- Ba3Ge6O9N4 in P3: r²SCAN stiffness coefficient c11 154 GPa, stiffness coefficient c12 51.1 GPa, stiffness coefficient c13 47.9 GPa, stiffness coefficient c33 95.9 GPa, stiffness coefficient c44 39.7 GPa, stiffness coefficient c14 5.7 GPa
- C26H24N2O6 in P-1: r2SCAN+rVV10 dE_g/dP -56.6 meV/GPa, calculated derivative of the band gap with respect to ln V 0.76 eV, calculated aV (lowest direct gap) 0.58 eV, bulk modulus (K) 13.4 GPa
- lead actinium silver fluoride (PbAcAg2F8) in P-1: r²SCAN free-carrier plasma frequency 0.41 eV, RMS Fermi velocity 0.37 ×10⁵ m/s, product of resistivity and mean free path 119 ×10⁻¹⁶ Ω m², ωp,min 0.30 eV, max. plasma freq. 0.50 eV, ρ × λ (best axis) 80.2 ×10⁻¹⁶ Ω m²
- Ti3RhIr2Ga3 in P-62m: r²SCAN formation energy per atom -0.87 eV/atom